At the r²SCAN+rVV10 level, one He atom in densified amorphous SiO2 (at one cell's lowest site, centred 3.01 Å from the nearest atom of the undisturbed glass, closest contact He to O 3.01 Å, at rest) (remark: the glass is a bond-switching model) shows a harmonic wavenumber of the guest with the glass held still (highest mode) of 120 cm-1, a harmonic wavenumber of the guest with the glass held still (2nd highest mode) of 100 cm-1 and a harmonic wavenumber of the guest with the glass held still (3rd highest mode) of 60 cm-1.